DFT results

nitrogen on the oxygen site near the interface of a-SiO₂ on a-InGaZnO₄, 1.3 Å into the amorphous InGaZnO4 from interface 1, at a site bonded to 1 Ga + 2 In / HISS (remark: one site in one model; the glass itself may hold the carrier; the same calculation in HSE06 missed its lab check) / (0/-1) charge transition level above the a-InGaZnO₄ VBM: 2.83 eV
Cl_i near the a-Al₂O₃/a-InGaZnO₄ interface, 0.9 Å into the amorphous InGaZnO4 from interface 1, bonded to 1 Ga + 1 Zn at charge +1, bonded to 1 Ga + 1 Zn at charge -1 / TASK (remark: one site in one model; one charge is only metastable; the glass itself may hold the carrier; includes a wider rearrangement of the stack; the defect moves or rebonds away from this site; not converged with the cell's size; the same calculation in HSE06 missed its lab check) / (0/-1) charge transition level above the a-InGaZnO₄ VBM: -0.31 eV